Computed values

When AlH(N(CH₃)₃)* → Al(N(CH₃)₃)* + H* on Pt(111) is calculated with rev-vdW-DF2 (remark: this method missed its lab check; a pose with a barely broken bond is lower; the saddle is mainly another motion than the bond's breaking), the activation barrier from the adsorbed reactant is 0.02 eV. When CCHCC* → CHC* + C2* on Si-terminated PtSi(011) (b < a < c) is calculated with r2SCAN+rVV10//rev-vdW-DF2 (remark: the same calculation in rev-vdW-DF2 missed its lab check), the activation barrier from the adsorbed reactant is 2.14 eV.